First-principles data

r2SCAN predicts that Au₂CaSr₂ (P4/mbm, #127) has a states at Fermi level with spin-orbit coupling of 0.70 per eV per atom.
r2SCAN predicts that AlWSi (I4mm, #107) has a states at Fermi level with spin-orbit coupling of 0.44 per eV per atom and a cohesive energy with spin-orbit coupling of 5.45 eV/atom.
r2SCAN gives NdIrSi3 (I4mm) a states at Fermi level with spin-orbit coupling of 0.27 per eV per atom.
r²SCAN+rVV10 predicts that IrLa₆Sb₂ (P6̄2m, #189) has a states at Fermi level with spin-orbit coupling of 0.81 per eV per atom.
r2SCAN predicts that ReUB₄ (Pbam, #55) has a states at Fermi level with spin-orbit coupling of 0.39 per eV per atom.
r2SCAN predicts that Al₅AuRh₄ (P4/mmm, #123) has a states at Fermi level with spin-orbit coupling of 0.25 per eV per atom.
r2SCAN gives TiIrSi (Pnma) a states at Fermi level with spin-orbit coupling of 0.75 per eV per atom and a cohesive energy with spin-orbit coupling of 6.29 eV/atom.
r²SCAN+rVV10 gives Sb2Te3 (Fdd2) a states at Fermi level with spin-orbit coupling of 0.07 per eV per atom.
r2SCAN predicts that YHfAl (P4/nmm) has a states at Fermi level with spin-orbit coupling of 0.85 per eV per atom and a cohesive energy with spin-orbit coupling of 4.83 eV/atom.
r2SCAN predicts that Pd₆GeBi (P4/mmm, #123) has a states at Fermi level with spin-orbit coupling of 0.43 per eV per atom.
r2SCAN gives SnAuLa (P6̄m2, #187) a states at Fermi level with spin-orbit coupling of 0.73 per eV per atom.
r2SCAN predicts that MoPt8 (I4/mmm) has a states at Fermi level with spin-orbit coupling of 0.98 per eV per atom.
r2SCAN gives V6RuIr5 (P2/m) a states at Fermi level with spin-orbit coupling of 0.84 per eV per atom and a cohesive energy with spin-orbit coupling of 5.99 eV/atom.
r2SCAN gives Sn₁₂Cu₄Sr (Im3̄, #204) a states at Fermi level with spin-orbit coupling of 0.40 per eV per atom.
r2SCAN gives Sn₅La₈Te (I4̄, #82) a states at Fermi level with spin-orbit coupling of 0.69 per eV per atom.
r²SCAN+rVV10 gives Bi₁₄Rh₃ (Fddd, #70) a states at Fermi level with spin-orbit coupling of 0.44 per eV per atom.
r2SCAN gives Y2CoPt4Ga3 (P-4m2) a states at Fermi level with spin-orbit coupling of 0.46 per eV per atom.
r2SCAN gives PdRh₂Hf₃ (Cmmm, #65) a states at Fermi level with spin-orbit coupling of 0.85 per eV per atom.
r2SCAN gives Ti6Sn2N (P-3m1) a states at Fermi level with spin-orbit coupling of 0.66 per eV per atom.
r2SCAN gives MgHf2N3 (Pnma) a states at Fermi level with spin-orbit coupling of 0.15 per eV per atom and a cohesive energy with spin-orbit coupling of 6.46 eV/atom.
r2SCAN predicts that Au₂RuLa₈ (C2/m, #12) has a states at Fermi level with spin-orbit coupling of 0.96 per eV per atom.
r2SCAN predicts that ZnAu₄Sc₂Y (R3̄m, #166) has a states at Fermi level with spin-orbit coupling of 0.35 per eV per atom.
r2SCAN predicts that In₂PtPd (Fm3̄m, #225) has a states at Fermi level with spin-orbit coupling of 0.31 per eV per atom.
r2SCAN gives Bi₂La₂OS₄F (P4̄m2, #115) a states at Fermi level with spin-orbit coupling of 0.24 per eV per atom.
r2SCAN gives In12GaSn3 (P4/mmm) a states at Fermi level with spin-orbit coupling of 0.45 per eV per atom.
r2SCAN gives Ga₂Au₃Cs (Pnma, #62) a states at Fermi level with spin-orbit coupling of 0.34 per eV per atom.
r2SCAN predicts that SnMg₁₆La₂ (R3m, #160) has a states at Fermi level with spin-orbit coupling of 0.31 per eV per atom.
r2SCAN predicts that ReTb₃B₇ (Cmcm, #63) has a states at Fermi level with spin-orbit coupling of 0.32 per eV per atom.
r2SCAN predicts that Y₆SbAs₂P₃ (C2/m, #12) has a states at Fermi level with spin-orbit coupling of 0.10 per eV per atom.
r2SCAN predicts that In₂Hf₄BN (P3̄m1, #164) has a states at Fermi level with spin-orbit coupling of 0.34 per eV per atom.
r2SCAN predicts that Pt₄Pd₃Ti (I4/mmm, #139) has a states at Fermi level with spin-orbit coupling of 0.96 per eV per atom.
r2SCAN gives Zn₄Au₄Ca₃ (Immm, #71) a states at Fermi level with spin-orbit coupling of 0.41 per eV per atom.